Calculated properties

Calculations on Mg2Ga2PN [Imma] with HSE06 (remark: doubtful: the cell and its end members may not have kept one structure) yield an energy of mixing from MgGaN and MgGaP in the P4/nmm structure of 117.0 meV/atom.